Computed values

| compound | case | theory | remark | A$_{iso}$(⁶⁹Ga) [MHz] | b(⁶⁹Ga) (axial hf term, A∥ = a + 2b) [MHz] |
|---|---|---|---|---|---|
| hexagonal gallium nitride | pair made of the N self-interstitial and Ga-site Mn, charge 0, spin 5/2, about C1 symmetry, nucleus: Ga with 4 N at 1.92 to 1.96 Å, 3.13 Å from the atom with the most spin | DD-PBE0 on HSE06 geometries | a state with opposed spins is lower; not HSE06's ground state; the isotropic part lacks core polarization | 11.3 | 0.77 |